Calculated properties

A neutral missing H atom (2-fold site) in Rb2CrH5 [P4/mmm] (supercell size: 32 atoms) was studied in r²SCAN (remark: not the ground state), where its total magnetic moment per cell equals 13 μB and its largest local magnetic moment (spin contribution) equals 2.576 μB. Sb on the Se site in Zn4S2SeTe [I-4] (1/5 substitution) was studied in GAM, where its total magnetic moment per cell equals 0.996 μB and its largest local magnetic moment (spin contribution) equals 0.210 μB. Within PBEsol, Zn on the C site in CuCNS [P63mc] (1/8 substitution) (remark: doubtful: the moment doesn't fit the electron count, so bands are partly filled on this k-mesh) is found to have a total magnetic moment per cell of 1.808 μB and a largest local magnetic moment (spin contribution) of 0.884 μB. Within r²SCAN+rVV10, Sb substituting for Si in Ag2ZnSiTe4 [I-4] (12.5% Sb) is found to have a total magnetic moment per cell of 0.902 μB and a largest local magnetic moment (spin contribution) of 0.105 μB. Au on the Sn site in K2NiF4-type Ba2SnO4 (1/5 substitution) was studied in BLYP+D3(BJ), where its total magnetic moment per cell equals 1 μB and its largest local magnetic moment (spin contribution) equals 0.352 μB. Within PBEsol+SOC, Fe on the Ni site (site 2 of 2) in alpha-NiMoO4 (1/4 substitution) is found to have a total magnetic moment per cell of 9.989 μB, a largest local magnetic moment (spin contribution) of 3.635 μB and a largest orbital moment magnitude on any atom of 0.149 μB. P substituting for S (next to 1 Ga, 1 Mg and 2 Sc) in MgScGaS4 [Imma] (1 in 16) was studied in vdW-DF2, where its total magnetic moment per cell equals 1.046 μB and its largest local magnetic moment (spin contribution) equals 0.322 μB. F substituting for O (site 1 of 3) in K2SrTa2O7 [I4/mmm] (1 in 14) was studied in PBEsol (remark: doubtful), where its total magnetic moment per cell equals 0.250 μB and its largest local magnetic moment (spin contribution) equals 0.050 μB. Ni on the Mg site in post-perovskite MgGeO3 (1/6 substitution) was studied in r²SCAN+rVV10, where its total magnetic moment per cell equals 2 μB and its largest local magnetic moment (spin contribution) equals 1.637 μB. A neutral interstitial Ar atom in monoclinic Ba2CuSi2O7 (supercell size: 24 atoms) was studied in PBEsol (remark: doubtful: two programs disagree under PBEsol), where its total magnetic moment per cell equals 2 μB and its largest local magnetic moment (spin contribution) equals 0.591 μB. Within r²SCAN, a neutral Mn-on-Mg antisite (next to 10 Mg and 2 Mn) in Mg14MnBi [P-6m2] (32-atom cell) (remark: doubtful) is found to have a total magnetic moment per cell of 11.42 μB. Within PBEsol, Sn on the Al site (site 1 of 3) in Cu3GaAl2Se6 [C2] (1/8 substitution) (remark: doubtful) is found to have a total magnetic moment per cell of 0.333 μB and a largest local magnetic moment (spin contribution) of 0.050 μB. Neutral antisite Sn on the In sublattice in In2SnMoO8 [Cmmm] (supercell size: 24 atoms) was studied in LDA (remark: doubtful), where its total magnetic moment per cell equals 0.000 μB and its largest local magnetic moment (spin contribution) equals 0.001 μB. Within vdW-DF-cx, Sn on the Bi site in BiFeO3 [R-3] (1/8 substitution) is found to have a total magnetic moment per cell of 1 μB and a largest local magnetic moment (spin contribution) of 3.740 μB. Within r²SCAN, the neutral Be self-interstitial in BeAgVO4 [I-4] (supercell size: 35 atoms) is found to have a total magnetic moment per cell of 2 μB and a largest local magnetic moment (spin contribution) of 0.763 μB. A neutral Hf vacancy in HfZr2CrN4 [I-4m2] (32-atom cell) was studied in v2-sregTM (remark: doubtful), where its total magnetic moment per cell equals 11.1 μB. A neutral In vacancy in K2NaInSb2 [Cmce] (24-atom cell) was studied in r²SCAN+D3(BJ), where its total magnetic moment per cell equals 3 μB and its largest local magnetic moment (spin contribution) equals 0.340 μB. Cu on the W site in scheelite-type BaWO4 [I41/a] (1/4 substitution) was studied in PBEsol, where its total magnetic moment per cell equals 1 μB and its largest local magnetic moment (spin contribution) equals 0.277 μB. Mo on the Zn site in sanmartinite (ZnWO4) (1/4 substitution) was studied in r²SCAN, where its total magnetic moment per cell equals 4 μB and its largest local magnetic moment (spin contribution) equals 1.845 μB. Within vdW-DF-cx, S substituting for Cl (next to 1 Mg and 2 Mn) in a sheet of Mg2MnCl6 (1 in 18) is found to have a total magnetic moment per cell of 14 μB and a largest local magnetic moment (spin contribution) of 4.485 μB. Nb on the Ti site in TiCoPtAl [R3m] (1/8 substitution) was studied in PBEsol (remark: doubtful), where its total magnetic moment per cell equals 0.099 μB and its largest local magnetic moment (spin contribution) equals 1.234 μB. A neutral missing Sn atom in RaB2SnO6 [R-3] (supercell size: 40 atoms) was studied in PBEsol, where its total magnetic moment per cell equals 4 μB and its largest local magnetic moment (spin contribution) equals 0.319 μB. Within BEEF-vdW, Mg2Ac4Ni2O11N [Pm] (dopants on nearby sites) (remark: doubtful: the moment doesn't fit the electron count, so bands are partly filled on this k-mesh) is found to have a total magnetic moment per cell of 1.878 μB and a largest local magnetic moment (spin contribution) of 0.598 μB. A neutral missing Ag atom in K3Ag3Sb2 [R-3m] (supercell size: 32 atoms) was studied in PBEsol (remark: doubtful), where its total magnetic moment per cell equals 0.105 μB and its largest local magnetic moment (spin contribution) equals 0.015 μB.